Simulation summary

DFT-HSE06 gives a vacancy of B next to interstitial H in h-BN (P63/mmc) (at the measured lattice, charge 0, spin 1, about C2v symmetry, nucleus: B with 3 N at 1.40 to 1.45 Å, 1.4 Å from the atom with the most spin, mean of 2 alike, the higher in isotropic coupling's size of 2 such) (remark: in a test radical the isotropic part was over 25% off the all-electron value) a smallest-magnitude principal value of the ¹¹B hyperfine tensor of -0.28 MHz, a principal ¹¹B hyperfine coupling constant with the second-largest absolute value of -8.91 MHz, a ¹¹B hyperfine tensor eigenvalue of largest magnitude of -12.4 MHz and a core-polarization contribution to the ¹¹B isotropic hyperfine coupling constant of 0.15 MHz.